First-principles data

formula	space group	functional	shortest Ni–O distance [angstrom]	shortest Li–O distance [angstrom]	shortest Tl–O distance [angstrom]
monoclinic NiTl2Li3O6	#12	r2SCAN+U	1.88	2.00	2.21